First-principles data

r2SCAN on r2SCAN+rVV10 geometries predicts that a surface O atom (bonded to H and Si, and to Hf of the adsorbate; 0.3 Å below the adsorbate-free surface's top heavy atom; one of 2 alike) beside intact adsorbed Hf(OMe)4 on α-cristobalite SiO$_2$(101) with 4.9 Q³ silanols/nm² (adsorbed at a surface density of 0.61 × 10¹⁴ per cm²) has a ground-state Bader charge of O of -1.46 e and an O Bader charge (core-hole state, incl. hole charge) of -0.87 e.
r2SCAN on r2SCAN+rVV10 geometries predicts that an O atom (in OH; bonded to H, and to Hf of the surface; accepting an H bond from O) of reacted H2O (split into OH (on Hf) and H (on O)) on pristine monoclinic HfO$_2$($\bar{1}$11) (adsorbed at a surface density of 0.76 × 10¹⁴ per cm²) (remark: other products may be lower) has a ground-state Bader charge of O of -1.28 e, an O Bader charge (core-hole state, incl. hole charge) of -0.76 e and a gain in QTAIM electron population of the adsorbate due to the core hole (exaggerates the charge transfer) of 0.28.